Simulation summary

When a Ta$_\text{Hf}$-Sr$_\text{Hf}$ pair in o-HfO$_2$ (Pca2$_1$) (charge -2, spin 1/2, about C1 symmetry, nucleus: Ta with 7 O at 1.90 to 2.30 Å, part of the defect and with the most spin) is calculated with PBEsol on HSE06 geometries (remark: transition-metal guests' couplings missed their lab check; much of the isotropic part may be the PAW potential's error; the PAW potential made test molecules' isotropic parts too large; the electron may be partly the host's own; the orbital term is left out, and may be large; the isotropic part lacks core polarization), the ¹⁸¹Ta isotropic hyperfine constant a is -277 MHz.